First-principles data

r2SCAN meta-GGA gives RuIn3 (P42/mnm) (+1% uniaxial strain along [100]) a calculated E_g of 0.38 eV.